Simulation summary

We ran DFT-r2SCAN on rhombohedral Cs4RbCuSb2 in #166 (+2% uniaxial deformation along [1-100]) and found that its conduction-band effective mass is 0.23 m0.

We ran r2SCAN+rVV10 on tetragonal CoPd5Si3 in #119 and found that its electronic DOS in a window of about ±0.2 eV centered on the Fermi energy is 0.327 states/eV per atom.

When MoCo5 in Cmmm (+3% biaxial strain in the (100) plane) is calculated with DFT-r2SCAN, the electronic DOS in a window of about ±0.2 eV centered on the Fermi energy is 0.970 states/eV per atom, the spin polarization around the Fermi energy is -30.87 %, the highest spin magnetic moment among all atomic sites is 1.718 μB, the E(ε) − E(0) is 10.86 meV atom⁻¹ and the mean in-plane normal stress in the tension-positive convention is 4.089 GPa.

When Pd3Al in Pm-3m is calculated with DFT-r2SCAN, the c44 is 90.22 GPa, the ν (Hill average) is 0.358, the polycrystalline longitudinal elastic wave velocity vl is 5.133 km s⁻¹, the vt (polycrystal) is 2.413 km s⁻¹ and the θD from the mean sound velocity is 331.2 K.

We ran DFT-r2SCAN on tetragonal BaLuCuFeO5 in #99 (remark: not the ground state) and found that its electronic DOS in a window of about ±0.2 eV centered on the Fermi energy is 0.111 states/eV per atom, its spin polarization around the Fermi energy is 32.26 % and its highest spin magnetic moment among all atomic sites is 3.992 μB.

We ran DFT-HSE06 on monoclinic Hf4ZrTi3O4 in #8 ((010) biaxial strain, ε = +1.6%) and found that its electronic DOS in a window of about ±0.4 eV centered on the Fermi energy is 0.237 states/eV per atom.

We ran DFT-PBEsol on cubic Ti6Ga2O in #225 and found that its polycrystalline longitudinal elastic wave velocity vl is 6.286 km s⁻¹, its vt (polycrystal) is 3.162 km s⁻¹ and its θD from the mean sound velocity is 434.2 K.

When monoclinic CoSCl in #12 is calculated with r2SCAN+rVV10, the calculated Eg^dir is 1.108 eV.

When trigonal Lu3As2Se in #164 is calculated with DFT-HSE06 (remark: doubtful: it includes the strain energy of another functional's geometry), the formation energy is -1.78 eV atom⁻¹.

We ran PET-OMAD-S (machine-learned potential) on cubic Cu4GeSb3 in #221 and found that its formation energy is 0.22 eV atom⁻¹.

When orthorhombic Li2Al2SeS3 in #42 (P1 site ordering, fraction of unlike pairs = 67%) is calculated with SOGGA11-X (remark: doubtful: it includes the strain energy of another functional's geometry), the total energy with respect to the C2-ordered phase is 26.27 meV atom⁻¹.

When tetragonal FeCo2Al3 in #139 (I4/mmm site ordering, fraction of unlike pairs = 67%) is calculated with EAM (force field), the polycrystalline shear modulus in the Voigt-Reuss-Hill approximation is 37.18 GPa, the E_VRH is 101.8 GPa, the highest phonon frequency at q = 0 for the cell used in the calculation is 335.4 cm^-1, the total energy with respect to the P4/mmm-ordered phase is -4.206 meV atom⁻¹, the ν (Hill average) is 0.368 and the polycrystalline longitudinal elastic wave velocity vl is 5.766 km s⁻¹.